DFT results

Compound	Symmetry	System	Theory	Result	experiment
Mg4Sc5Ni	P4/mmm	-1% uniaxial strain along [001]	GGA-PBEsol	density of states within about 0.2 eV of the Fermi level 1.024 states/eV per atom; energy relative to the unstrained cell 0.320 meV/atom; uniaxial stress, positive in tension -0.314 GPa	-
intermetallic AuCu4NiSn2	Amm2	-	GGA-PBEsol	formation energy -0.05 eV per atom	-
sodium iridium fluoride (Na2IrF6)	P-31m	pressure: 5 GPa	SOGGA	density of states within about 0.2 eV of the Fermi level 0.817 states/eV per atom; spin polarisation near the Fermi level -97.76 %; largest spin moment on one atom 0.690 μB	-
wurtzite MgSe	P63mc	-1.5% uniaxial strain along [11-20]	HSE06 hybrid DFT	computed smallest direct gap 3.676 eV; hole mass (harmonic mean over directions) 0.582 m_e; energy relative to the unstrained cell 0.886 meV/atom; uniaxial stress, positive in tension -0.747 GPa	unstrained MgSe (zincblende, F-43m): band gap 4.0 eV
CaInSn	P63/mmc	at 0.5 GPa	HISS	volume 26.5 Å³ per atom	-
barium selenide (BaSe)	P63/mmc	-	TM	computed smallest direct gap 1.898 eV	BaSe (NaCl structure, Fm-3m): smallest direct gap 3.66 eV (2 K, at X)
magnesium mercury zinc selenide (Mg2Hg3Zn2Se7)	R3m	-	r2SCAN meta-GGA	electron effective mass 0.07 electron masses	-
AuRhGeS4	Imma	(100) plane strained biaxially by -2.25%, remaining dimensions unchanged	r2SCAN meta-GGA	mean in-plane stress, positive in tension -6.146 GPa	-